crystal & case & method & remark & In 3d5/2 binding energy shift relative to the substrate peak [eV] & In 3d5/2 initial-state shift vs. the substrate line [eV] & ΔBE_final(In 3d5/2) vs. substrate peak [eV] \\
\hline
clean (110)-oriented In$_{0.5}$Ga$_{0.5}$As surface & surface In atom (bonded to 3 As, and to 2 O of the adsorbate; 2.4 Å below the adsorbate-free surface's top heavy atom) beside intact adsorbed RuO4, at a coverage of 0.69/nm² & r2SCAN ΔSCF on r2SCAN+rVV10 geometries & its lab check passed, but had no case like this; the alloy is an ordered stand-in; a bond of the surface opens & 0.02 & -0.23 & 0.25 \\